Computed values

When Bi₃LaO₄Br₄ (C2/m, no. 12) is calculated with r2SCAN+rVV10, the magnetic moment is 0.00 Bohr magnetons per atom.
We ran r2SCAN on the (010) surface of BaRhAs2 (Cmcm) (remark: on the second side of (010), O next to Ba and Rh, H to As) and found that its r2SCAN dissociative adsorption energy of H₂O (adjacent fragments) is -1.31 eV.